{"compound": "Ca₂S₃SeZn₂", "space_group": "P3m1", "system": "(112̄0) facet, 8.3 Å film", "method": "GGA-PBE", "mean distance to the nearest neighbour [Å]": 2.460, "distance between the film's outermost nuclei [Å]": 6.855, "shortest distance between two atoms [Å]": 2.271}
{"compound": "CoNiSi₂", "system": "thin film exposing the (010) face, about 12 Å thick (on the ordered crystal's own axes), with Pt for the outermost Co", "method": "GGA-PBEsol", "mean distance to the nearest neighbour [Å]": 2.280, "height between the outermost atoms [Å]": 10.79, "distance from a replaced site to the nearest atom of the rest of the film [Å]": 2.310}
{"compound": "NbWTe4", "space_group": "Pmn21", "system": "sheet, 2 layers", "method": "PBE+D3(BJ)", "mean distance to the nearest neighbour [Å]": 2.761, "height between the outermost atoms [Å]": 10.94, "mean spacing of the layers [Å]": 6.722}
{"compound": "ReW₃", "space_group": "Immm", "system": "(010) facet, 4.4 Å film", "method": "r²SCAN", "mean distance to the nearest neighbour [Å]": 2.571, "distance between the film's outermost nuclei [Å]": 2.169, "shortest distance between two atoms [Å]": 2.553}
{"compound": "Al₃IrNiRh", "space_group": "P4mm", "system": "(110) facet, 8.4 Å film", "method": "GGA-PBE", "mean distance to the nearest neighbour [Å]": 2.519, "distance between the film's outermost nuclei [Å]": 6.600, "shortest distance between two atoms [Å]": 2.433}
{"compound": "NbSi₄W", "system": "thin film exposing the (001) face, about 12 Å thick, with Al for the outermost Si", "method": "GGA-PBEsol", "mean distance to the nearest neighbour [Å]": 2.616, "height between the outermost atoms [Å]": 10.67, "distance from a replaced site to the nearest atom of the rest of the film [Å]": 2.646}
{"compound": "HfN₃Zr₂", "space_group": "P3̄m1", "system": "(101̄0) facet, 11.2 Å film", "method": "GGA-PBE", "mean distance to the nearest neighbour [Å]": 2.182, "distance between the film's outermost nuclei [Å]": 9.880, "shortest distance between two atoms [Å]": 2.032}
{"compound": "GaInO₃", "space_group": "R3̄", "system": "(0001) facet, 18.8 Å film", "method": "GGA-PBEsol", "mean distance to the nearest neighbour [Å]": 1.986, "distance between the film's outermost nuclei [Å]": 16.70, "shortest distance between two atoms [Å]": 1.919}
{"compound": "AlAs₃Ga₂", "space_group": "Cmc2₁", "system": "(110) facet, 11.8 Å film", "method": "r²SCAN", "mean distance to the nearest neighbour [Å]": 2.422, "distance between the film's outermost nuclei [Å]": 11.31, "shortest distance between two atoms [Å]": 2.367}
{"compound": "NiTh", "system": "thin film exposing the (100) face, about 14 Å thick, with Zr for the outermost Th", "method": "GGA-PBEsol", "mean distance to the nearest neighbour [Å]": 2.659, "height between the outermost atoms [Å]": 12.07, "distance from a replaced site to the nearest atom of the rest of the film [Å]": 2.521}
{"compound": "HfZr", "space_group": "P-6m2", "system": "(11-20) surface, 12.9 Å film", "method": "GGA-PBE", "mean distance to the nearest neighbour [Å]": 3.068, "distance between the film's outermost nuclei [Å]": 10.98, "shortest distance between two atoms [Å]": 3.003}
{"compound": "CdMgS₂", "space_group": "P3m1", "system": "(112̄0) facet, 8.2 Å film", "method": "GGA-PBEsol", "mean distance to the nearest neighbour [Å]": 2.418, "distance between the film's outermost nuclei [Å]": 6.586, "shortest distance between two atoms [Å]": 2.372}
{"compound": "Co2PtNiAl4", "space_group": "P4/mmm", "system": "(110) surface, 6.0 Å film", "method": "GGA-PBEsol", "mean distance to the nearest neighbour [Å]": 2.455, "distance between the film's outermost nuclei [Å]": 4.325, "shortest distance between two atoms [Å]": 2.385}
{"compound": "alpha-SnO", "space_group": "P4/nmm", "system": "sheet, 2 layers", "method": "PBE+D3(BJ)", "mean distance to the nearest neighbour [Å]": 2.246, "height between the outermost atoms [Å]": 7.177, "mean spacing of the layers [Å]": 4.823}
{"compound": "Sc₂V", "space_group": "P6̄m2", "system": "(112̄0) facet, 11.7 Å film", "method": "GGA-PBEsol", "mean distance to the nearest neighbour [Å]": 2.768, "distance between the film's outermost nuclei [Å]": 9.549, "shortest distance between two atoms [Å]": 2.625}
{"compound": "Co₂Fe₅", "space_group": "C2/m", "system": "(110) facet, 7.7 Å film", "method": "GGA-PBEsol", "mean distance to the nearest neighbour [Å]": 2.366, "distance between the film's outermost nuclei [Å]": 6.970, "shortest distance between two atoms [Å]": 2.333}